Simulation summary

formula	system	method	remark	result
CH4 on rutile GeO2(110) with a fluorinated surface of 5.6 terminal and 5.6 bridging F per nm²	coverage 0.93 per nm², intact	r2SCAN+rVV10	-	net QTAIM charge of the adsorbate 0.02 e; adsorbate-induced shift of the vacuum level -0.06 eV
OOH adsorbed on Ru(0001) already carrying 9.8 CO adsorbates per square nanometre	1.02 nm² cell	rev-vdW-DF2	an adsorbed state may be short-lived	net atoms-in-molecules (AIM) charge of the adsorbate -0.45 e; adsorption-induced work function shift Δφ -0.22 eV; largest harmonic frequency of the adsorbed species 3368 cm^-1
SiMe3(NMe2) adsorbed on fluorinated bixbyite Y2O3(111), with 9.3 F per nm²	coverage 0.52 per nm², intact	r2SCAN+rVV10	one of several forms of this termination	net QTAIM charge of the adsorbate 0.06 e; adsorbate-induced shift of the vacuum level -0.48 eV
EtOH adsorbed on diamond(111), with one H on each top C atom	coverage 1.14 per nm², intact	r2SCAN+rVV10	-	net QTAIM charge of the adsorbate -0.02 e; adsorbate-induced shift of the vacuum level -0.54 eV
surface-bound Al(CH3)2 on aluminum-terminated NiAl(100)	-	rev-vdW-DF2	-	net atoms-in-molecules (AIM) charge of the adsorbate -0.43 e; adsorbate-induced work function change, one adsorbate per 1.0 nm² -0.03 eV; largest harmonic frequency of the adsorbed species 3009 cm^-1
acetic acid adsorbed on GaAs(100)-(2×2), ending in As-S pairs	coverage 0.78 per nm², intact	r2SCAN+rVV10	-	net QTAIM charge of the adsorbate -0.04 e; adsorbate-induced shift of the vacuum level -0.40 eV
chd adsorbed on Mo(110) precovered with 1.1 PhMe per nm²	1.75 nm² cell, chd: 1,3-cyclohexadiene	rev-vdW-DF2	-	net atoms-in-molecules (AIM) charge of the adsorbate -1.05 e; adsorption-induced work function shift Δφ -0.34 eV; largest harmonic frequency of the adsorbed species 2946 cm^-1
Pt(MeCp)Me3 adsorbed on fluorinated rutile TiO2(110), with 5.2 terminal F and 5.2 bridging F per nm²	coverage 0.87 per nm², intact	r2SCAN+rVV10	the gap nearly closes, so it's sensitive to the cell and method; the surface is metastable, as it has a lower form	net QTAIM charge of the adsorbate 0.51 e; adsorbate-induced shift of the vacuum level -1.63 eV; magnitude of the net Hirshfeld spin moment on the adsorbate 0.47 μ_B
Ir(100) with adsorbed CCCH(O)O	-	rev-vdW-DF2	-	net atoms-in-molecules (AIM) charge of the adsorbate -1.29 e; adsorbate-induced work function change, one adsorbate per 1.19 nm² -0.37 eV; largest harmonic frequency of the adsorbed species 2964 cm^-1
NO adsorbed on bare hexagonal La2O3(0001)	coverage 0.83 per nm², intact	r2SCAN+rVV10	-	net QTAIM charge of the adsorbate -0.16 e; adsorbate-induced shift of the vacuum level 0.13 eV; magnitude of the net Hirshfeld spin moment on the adsorbate 0.93 μ_B
Rh(100) with adsorbed BHF	-	rev-vdW-DF2	some starts fell apart, so it may be short-lived	net atoms-in-molecules (AIM) charge of the adsorbate 0.02 e; adsorbate-induced work function change, one adsorbate per 1.16 nm² 0.17 eV; largest harmonic frequency of the adsorbed species 2332 cm^-1
CH3C(C)C(CH)CH3 adsorbed on Al/Ru-terminated RuAl(110)	-	rev-vdW-DF2	-	net atoms-in-molecules (AIM) charge of the adsorbate -1.39 e; adsorbate-induced work function change, one adsorbate per 1.01 nm² -0.61 eV; largest harmonic frequency of the adsorbed species 3017 cm^-1
Al(N(CH3)2) adsorbed on Al/Rh-terminated RhAl(110) precovered with 11.9 Al per nm²	1.01 nm² cell	rev-vdW-DF2	-	net atoms-in-molecules (AIM) charge of the adsorbate -0.26 e; adsorption-induced work function shift Δφ -0.82 eV; largest harmonic frequency of the adsorbed species 2991 cm^-1
SiH2Cl adsorbed on the CH3O-precovered Si-terminated NbSi2(10-12) surface (7.8 CH3O/nm²)	1.53 nm² cell	rev-vdW-DF2	the surface itself rearranges	net atoms-in-molecules (AIM) charge of the adsorbate -0.58 e; adsorption-induced work function shift Δφ 0.31 eV; largest harmonic frequency of the adsorbed species 2085 cm^-1
SiH3N(CH3)2 adsorbed on the PF3-precovered Si-terminated Mo3Si(110) surface (3.7 PF3/nm²)	1.35 nm² cell	rev-vdW-DF2	the layer rearranges into a higher form than its reference, and a lower one may exist	net atoms-in-molecules (AIM) charge of the adsorbate -0.39 e; adsorption-induced work function shift Δφ -0.63 eV; largest harmonic frequency of the adsorbed species 3086 cm^-1
Si2Cl6 adsorbed on Si-terminated IrSi(011) (axes b < a < c) precovered with 5.1 F per nm²	1.57 nm² cell	rev-vdW-DF2	-	net atoms-in-molecules (AIM) charge of the adsorbate 0.10 e; adsorption-induced work function shift Δφ -0.40 eV; largest harmonic frequency of the adsorbed species 584 cm^-1